When Cs3Ce2AgSe6 (C2/m, monoclinic) is calculated with r2SCAN+rVV10, the band centre from the valence band top (filled shells, Ce 4f) is -0.82 eV, the electrons per atom (filled shells, Se 4p) is 4.7 and the band centre from the valence band top (filled shells, Se 4p) is -1.58 eV. When rhombohedral Br$_{8}$K$_{3}$MgTl$_{3}$ (No. 166) is calculated with r2SCAN+rVV10, the band centre from the valence band top (filled shells, Br 4p) is -1.60 eV.